First-principles data

| compound | space group | system | theory | remark | result |
|---|---|---|---|---|---|
| orthorhombic ZrNiSi | Pnma, No. 62 | r2SCAN structure, axes b < a < c | PBEsol | - | ρ₀λ product along a (constant mean free path approximation) 101 ×10⁻¹⁶ Ω m²; b-axis ρ₀λ figure of merit in the constant-mean-free-path approximation 69.7 ×10⁻¹⁶ Ω m²; ρ₀λ product along c (constant mean free path approximation) 75.0 ×10⁻¹⁶ Ω m²; ρλ (constant λ, from direction-averaged σ) 79.9 ×10⁻¹⁶ Ω m² |
| 2×1-reconstructed (100) face of silicon with each row consisting of identically oriented NH2–Si–Si–H dimers | - | band of the symmetric N-H stretch of NH2 bonded to Si (the lower in wavenumber of 2 such; one mode per cell) at the reacting site after the step N-H* + MoO2Cl2 → N-MoO2Cl* + HCl, 1.2 nm² cell | PBEsol | not checked against measurements; the product may have lower forms | integrated IR absorption intensity per cell, polarised along the surface normal 2.3 km/mol |